Simulation summary

With PBEsol+DMFT, we obtain for Al substituting for Ga in PdNiGa (P4/nmm) (1 in 8) a maximum dynamically screened moment of a d shell in the paramagnetic state of 0.116 μB and a largest instantaneous d-shell moment m_inst of 0.984 μB.
With PBEsol+DMFT, we obtain for the H_{N} defect in CrN (I4/mmm, no. 139) (1 in 16) a maximum dynamically screened moment of a d shell in the paramagnetic state of 2.636 μB and a largest instantaneous d-shell moment m_inst of 2.900 μB.